Simulation summary

With DFT (PBEsol), we obtain for the band of the bend of SiH bonded to two Cl and Si (the higher in wavenumber of 2 such; one mode per cell) at the reacting site after the step SiHCl3(g) → SiHCl2* + Cl* (at two bonded surface atoms (bare Si and bare Si)) on otherwise H-covered Si(110) (1.3 nm² cell) (remark: not checked against measurements; the product may have lower forms; rough, from few k-points) an infrared intensity (per cell, summed over both in-plane directions) of 82 km/mol.
Calculations on the band of the Mo-O stretch of OH bonded to Mo (mixed with the motion of the slab's own bonds; one mode per cell) at the reacting site after the step O-MoCl4* + H2O → O-MoCl3(OH)* + HCl (earlier: MoCl5 binds at O-H and loses Cl as HCl) on α-cristobalite SiO2(101) slab bearing 4.9 single silanols (≡Si-OH) per square nanometer of surface (cell area 1.6 nm²) with r2SCAN+rVV10 (remark: not checked against measurements; the product may have lower forms; less sure, as it couples to atoms that were held) yield an infrared intensity (per cell, field normal to the surface) of 5.5 km/mol.